First-principles data

the gas-phase protolysis RhCl(PF3)2 + HN(CH3)2 → Rh(N(CH3)2)(PF3)2 + HCl
functional: ωB97X-D3(BJ)
length of the newly formed Rh–N bond in the first product: 1.91 Å
Mayer bond order of the first product's new rhodium–nitrogen bond: 0.93
Hirshfeld charge of Rh in the first product: 0.11 e
H-Cl distance (new bond, second product): 1.28 Å
MBO of the newly formed H–Cl bond in product 2: 0.99

gas-phase ligand exchange Rh(Me-amd)(CO)2 + Zn(C2H5)2 → Rh(C2H5)(CO)2 + Zn(Me-amd)(C2H5), Me-amd: N,N'-dimethylacetamidinate
functional: ωB97X-D3(BJ)
distance between the Rh and N atoms of the reacting bond in the first reactant: 2.07 Å
Mayer bond order (MBO) of the reactive Rh–N bond in the first reactant: 0.93
net charge on the Rh atom in reactant 1 by Hirshfeld partitioning: 0.22 e
length of the reacting Zn–C bond in the second reactant: 1.96 Å
Zn-C Mayer BO (reacting bond, reactant 2): 0.97
q(Zn) (Hirshfeld, second reactant): 0.48 e